First-principles data

## Ti2NiPt (P4mm)
SCAN results
calculated band gap Eg: 0.0 eV

## rhombohedral Mg2STe (R3m, no. 160)
r²SCAN+SOC results
calculated band gap Eg: 1.8 eV

## rhombohedral CaBi2ZrO6 (R3, no. 146)
MACE-MPA-0 (machine-learned potential) results
K0: 73 GPa

## orthorhombic BAl4As4Sb (Imm2, no. 44)
PET-OMAD-S (machine-learned potential) results
E_f: -0.1 eV per atom

## LiHfRhSi (F-43m)
DFT-PBEsol results
E_f: -0.8 eV per atom

## monoclinic W4CuAgAl6 (C2/m, no. 12)
MACE-MPA-0 (machine-learned potential) results
remark: without LO-TO splitting
highest-frequency Γ mode without LO–TO splitting: 321 cm^-1

## Cs2AuI (R-3m)
DFT (r2SCAN) results
lowest q = 0 optical phonon frequency ν_opt (minus sign if imaginary): 40.06 cm^-1

## rhombohedral Zn2Ga3InO8 (R-3m, no. 166)
TASK results
electron effective mass: 0.28 m_e